Simulation summary

- Al4AsP3 (P3m1, no. 156): hybrid DFT (HSE06) calculated bandgap 2.37 eV
- CsCuUTeS2 (Cmcm): hybrid DFT (HSE06) calculated bandgap 1.41 eV
- tetragonal CoRh2Sb: DFT (r2SCAN) calculated bandgap 0.00 eV
- LiPrMo2O8 (P2/c): r²SCANh (remark: 4f levels left out) calculated bandgap 4.26 eV
- NiMg2O3 (P4/mmm, no. 123): hybrid DFT (HSE06) calculated bandgap 4.93 eV
- Ti3B27O9N25 (P1, no. 1): DFT (r2SCAN) calculated bandgap 0.87 eV
- Ta4Mg5O15 (P1, no. 1): DFT (r2SCAN) calculated bandgap 3.88 eV
- Al2Ge5O13 (P-1): hybrid DFT (HSE06) calculated bandgap 4.32 eV